DFT results

## Y2GeTe7 in Cmmm
r²SCAN+D4, from the optical spectrum results
plasma energy of the free electrons: 5.27 eV

## magnesium nickel nitride MgNiN in P-6m2
r²SCAN+rVV10, from the optical spectrum results
plasma energy of the free electrons: 3.69 eV

## Li2Ag2Sn in R-3m
r²SCAN, from the optical spectrum results
plasma energy of the free electrons: 6.40 eV

## Pd-Al compound Pd3Al in Cmcm, wavelength: 532, thickness: 10
PBEsol, from the optical spectrum results
plasma energy of the free electrons: 5.02 eV

## indium niobium sulfide In2NbS2 in R3m
r²SCAN+rVV10, from the optical spectrum results
plasma energy of the free electrons: 4.96 eV

## lutetium indium carbide Lu2InC in P6_3/mmc
r²SCAN, from the optical spectrum results
plasma energy of the free electrons: 3.78 eV

## AlB2-type ZrB2 in P6/mmm, wavelength: 633, thickness: 10
PBEsol, from the optical spectrum results
plasma energy of the free electrons: 4.43 eV

## AgPTe2 in R-3m
r²SCAN, from the optical spectrum results
plasma energy of the free electrons: 4.46 eV